| crystal | case | theory | remark | result |
|---|---|---|---|---|
| the gas-phase reaction HfCp(OtBu)3 → HfCp(OH)(OtBu)2 + Me2C=CH2 | - | PBE0-D3(BJ) | not checked against measurements | activation enthalpy at 298 K (one step) 242.2 kJ/mol; activation entropy at 298 K and 1 bar (one step) -15 J/(mol K) |
| gas-phase reaction Sn(iPr)(NMe2)3 + NH3 → Sn(iPr)(NH2)(NMe2)2 + HNMe2 | - | CCSD(T)//PBE0-D3(BJ) | not checked against measurements; the barrier from the reactants' complex may be much higher | activation enthalpy at 298 K (one step, from separated reactants) 48.7 kJ/mol |
| gas-phase reaction CdMe2 + H2O → CdMe(OH) + CH4 | - | PBE0-D3(BJ) | not checked against measurements; the barrier from the reactants' complex may be much higher | activation enthalpy at 298 K (one step, from separated reactants) 79.5 kJ/mol; activation entropy at 298 K and 1 bar (one step, from separated reactants) -112 J/(mol K) |
| gas-phase ligand-exchange reaction SiHCl3 + BCl3 → SiCl4 + BHCl2 | - | PBE0-D3(BJ)//ωB97X-D3(BJ) | not checked against measurements | activation enthalpy at 298 K (from separated reactants, singlet path) 100.4 kJ/mol |
| gas-phase reaction SiCl3(NHtBu) → SiCl3(NH2) + Me2C=CH2 | - | ωB97M(2)//PBE0-D3(BJ) | not checked against measurements | activation enthalpy at 298 K (one step) 277.2 kJ/mol |
| gas-phase reaction Ta(NEt)Et3 → Ta(NEt)HEt2 + C2H4 | - | CCSD(T)//ωB97M-V | not checked against measurements; the saddle lies below the separated products | activation enthalpy at 298 K (one step) 111.6 kJ/mol |
| bimolecular gas-phase abstraction step SiH3 + ZrF4 → SiH3F + ZrF3 | - | ωB97M-V//ωB97X-D3(BJ) | this method missed its lab check on activation energies | activation enthalpy at 298 K (from separated reactants, doublet path) 34.4 kJ/mol |
| the gas-phase reaction As(nPr)3 → AsH(nPr)2 + propene | - | ωB97M-V//PBE0-D3(BJ) | not checked against measurements | activation enthalpy at 298 K (one step) 279.0 kJ/mol; Gibbs energy of activation at 298 K and 1 bar (one step) 276 kJ/mol; Gibbs energy of activation at 500 K and 1 bar (one step) 274 kJ/mol; Gibbs energy of activation at 700 K and 1 bar (one step) 270 kJ/mol |
| the gas-phase protolysis Rh(CH2CHCH2)3 + N2H4 → Rh(CH2CHCH2)2(NH2NH) + CH3CHCH2 | - | r²SCAN-D4//ωB97X-D3(BJ) | the same calculation in ωB97M-V missed its lab check on activation energies | activation enthalpy at 298 K (from separated reactants, singlet path) 34.4 kJ/mol |
| gas-phase reaction SiMe4 + NH3 → SiMe3(NH2) + CH4 | - | PBE0-D3(BJ) | not checked against measurements; the barrier from the reactants' complex may be much higher | activation enthalpy at 298 K (one step, from separated reactants) 208.6 kJ/mol; activation entropy at 298 K and 1 bar (one step, from separated reactants) -122 J/(mol K) |
| gas-phase reaction Mg(OMe)2 + H2O → Mg(OH)(OMe) + MeOH | - | PBE0-D3(BJ) | not checked against measurements; the saddle lies below the separated products; the reactants first form a complex; the barrier from the reactants' complex may be much higher | activation enthalpy at 298 K (one step, from separated reactants) -87.7 kJ/mol; activation entropy at 298 K and 1 bar (one step, from separated reactants) -132 J/(mol K) |
| the gas-phase reaction GeCl3(NHEt) → GeHCl3 + HN=CHMe | - | CCSD(T)//PBE0-D3(BJ) | not checked against measurements | activation enthalpy at 298 K (one step) 292.1 kJ/mol |
| gas-phase reaction Si(CH3)2(N(CH3)2)2 + SiH3OH → Si(CH3)2(OSiH3)(N(CH3)2) + HN(CH3)2 | second reactant: a molecular model of a lone silanol, in its smallest model; surface modeled: silica | PBE0-D3(BJ)//ωB97X-D3(BJ) | not checked against measurements; part of the path wasn't followed, so the barrier may be higher | activation enthalpy at 298 K (from separated reactants, singlet path) 41.9 kJ/mol |
| the gas-phase abstraction MoO2Br2 + SiCl3 → MoO2Br + SiBrCl3 | - | ωB97M-V//ωB97X-D3(BJ) | this method missed its lab check on activation energies | activation enthalpy at 298 K (from separated reactants, doublet path) -15.3 kJ/mol |
| gas-phase reaction Zr(NEt2)4 + H2O → Zr(NEt2)3(OH) + HNEt2 | - | PBE0-D3(BJ) | not checked against measurements; the reactants first form a complex; the barrier from the reactants' complex may be much higher | activation enthalpy at 298 K (one step, from separated reactants) -21.7 kJ/mol; activation entropy at 298 K and 1 bar (one step, from separated reactants) -185 J/(mol K) |
| reaction TiF4(g) + Si2H6(g) → Ti(SiH3)F3(g) + SiH3F(g) | - | r²SCAN-D4//ωB97X-D3(BJ) | not checked against measurements | activation enthalpy at 298 K (from separated reactants, singlet path) 143.4 kJ/mol |
| gas-phase reaction AgCp + H2O → Ag(OH) + CpH | - | CCSD(T)//PBE0-D3(BJ) | not checked against measurements; the saddle lies below the separated products; the barrier from the reactants' complex may be much higher | activation enthalpy at 298 K (one step, from separated reactants) 21.3 kJ/mol |
| gas-phase reaction MoOCl4 + SiH4 → Mo(O)HCl3 + SiH3Cl | - | ωB97M(2)//PBE0-D3(BJ) | not checked against measurements | activation enthalpy at 298 K (one step, from separated reactants) 74.1 kJ/mol |
| the gas-phase reaction MoO2Br2 + Si(OH)(CH3)(OSiH3)2 → MoO(OSi(CH3)(OSiH3)2)(OH)Br2 | second reactant: a molecular model of a silanol beside a methyl; surface modeled: a low-k organosilicate | PW6B95-D3(BJ)//ωB97X-D3(BJ) | not checked against measurements | activation enthalpy at 298 K (from separated reactants, singlet path) 49.7 kJ/mol |
| gas-phase reaction BiH2(NEtMe) → BiH3 + MeN=CHMe | - | ωB97M-V//PBE0-D3(BJ) | not checked against measurements | activation enthalpy at 298 K (one step) 245.0 kJ/mol; Gibbs energy of activation at 298 K and 1 bar (one step) 247 kJ/mol; Gibbs energy of activation at 500 K and 1 bar (one step) 247 kJ/mol; Gibbs energy of activation at 700 K and 1 bar (one step) 247 kJ/mol |
| gas-phase reaction CH3C(O)OH + Si(OCH3)(OSiH3)3 → Si(OH)(OSiH3)3 + CH3OC(CH3)O | second reactant: a molecular model of a methoxy group; surface modeled: silica | r²SCAN-D4//ωB97X-D3(BJ) | not checked against measurements | activation enthalpy at 298 K (from separated reactants, singlet path) 209.7 kJ/mol |
| the gas-phase reaction AsH2(OH) → AsH + H2O | - | ωB97M(2)//PBE0-D3(BJ) | not checked against measurements; the products need a change of spin | activation enthalpy at 298 K (one step) 219.5 kJ/mol |
| gas-phase oxidative addition of NH3 to MoCl4 to form MoH(NH2)Cl4 | - | CCSD(T)//ωB97X-D3(BJ) | the same calculation in ωB97M-V missed its lab check on activation energies; its basis overbinds saddles with such heavy atoms, so the barrier is probably too low | activation enthalpy at 298 K (from separated reactants, triplet path) 255.8 kJ/mol |
| gas-phase ligand-exchange reaction CuCl + SiH(CH3)3 → CuH + SiCl(CH3)3 | - | PBE0-D3(BJ)//ωB97X-D3(BJ) | not checked against measurements; the saddle lies below the separated products | activation enthalpy at 298 K (from separated reactants, singlet path) -15.8 kJ/mol |